| compound | system | theory | remark | energy of the adsorbed products relative to the separated reactants [eV] | ΔE_rxn (separated reactants → separated products) [eV] |
|---|---|---|---|---|---|
| amorphous Al2O3 film surface with an areal OH density of 7.2/nm² | reaction [C4H7O2]* + Mo(CO)6 → [C4H7O2]Mo(CO)5* + CO at a full inhibitor layer of butanoic acid (bound by nPrCOOH + OH* → C4H7O2* + H2O; 4.5 per nm²), less one molecule per cell,, 1.11 nm² surface unit cell | r2SCAN+rVV10 | not checked against measurements; one patch of a glass that a learned potential made; the reference layer relaxed to a lower form; the slab has a lower form | 0.35 | 0.43 |